First-principles data

## bond scission of adsorbed AlCl2 that gives AlCl* and Cl* on ruthenium (0001)
harmonic transition-state theory on RPBE//rev-vdW-DF2 results
log10 of the rate constant of the forward reaction in s⁻¹ at 200 °C: 11.5
log10 of the rate constant of the forward reaction in s⁻¹ at 300 °C: 11.7
log10 of the rate constant of the forward reaction in s⁻¹ at 400 °C: 11.8
log10(k_rev/s⁻¹) at 300 °C, per site at unit coverages: 9.0

## the reaction Mo(CH3C(CH2)(CH3)N)((CH3)3CN)(N(CH3)2)2* → Mo((CH3)3CN)(N(CH3)2)2* + CH3C(CH2)(CH3)N* on Mo(111)
harmonic transition-state theory on r2SCAN+rVV10//rev-vdW-DF2 results
remark: the same calculation in rev-vdW-DF2 missed its lab check on barriers; further bonds break past the saddle
log10 of the rate constant of the forward reaction in s⁻¹ at 200 °C: 10.2
log10 of the rate constant of the forward reaction in s⁻¹ at 300 °C: 10.7
log10 of the rate constant of the forward reaction in s⁻¹ at 400 °C: 11.1
log10(k_rev/s⁻¹) at 300 °C, per site at unit coverages: -4.6

## the reaction SiCl3CH3* → CH3* + SiCl3* on Ir(111)
harmonic transition-state theory on optB88-vdW//rev-vdW-DF2 results
remark: the same calculation in rev-vdW-DF2 missed its lab check on barriers; only an estimate, as no saddle converged
log10 of the rate constant of the forward reaction in s⁻¹ at 200 °C: 5.0
log10 of the rate constant of the forward reaction in s⁻¹ at 300 °C: 6.2
log10 of the rate constant of the forward reaction in s⁻¹ at 400 °C: 7.1
log10(k_rev/s⁻¹) at 300 °C, per site at unit coverages: -2.4
log10 of the reactive uptake coefficient per gas-surface collision at T = 300 °C: -4.7